DFT results

## bare β-Ga₂O₃ (010) surface, N atom (bonded to 2 H and C, and to Ga of the surface; donating an H bond to O) of intact adsorbed aniline, coverage 0.73 per nm²
r²SCAN+rVV10 results
remark: the surface is metastable, as it has a lower form
shortest bond length N-H: 1.02 Å
longest bond length N-H: 1.07 Å
bond length N-C: 1.45 Å
bond length N-Ga (to the surface): 2.02 Å
hydrogen-bond length from H to its acceptor (donated to O): 1.64 Å
height above the adsorbate-free surface's top heavy atom: 1.5 Å